BrGd₃O₈Si₂ (space group Ima2, no. 46), neutral point defect V_Si by r²SCAN => total magnetic moment difference (cell with one vacancy minus perfect cell) 0.00 μ_B
Zr3Zn3N (space group Fd-3m), neutral N vacancy by PBEsol => total magnetic moment difference (cell with one vacancy minus perfect cell) 0.00 μ_B
rock salt CdO, neutral point defect V_Cd by r²SCAN => total magnetic moment difference (cell with one vacancy minus perfect cell) 0.00 μ_B
Cu₂Se₃Si (space group Cc, no. 9), neutral point defect V_Cu by r²SCAN => total magnetic moment difference (cell with one vacancy minus perfect cell) 0.00 μ_B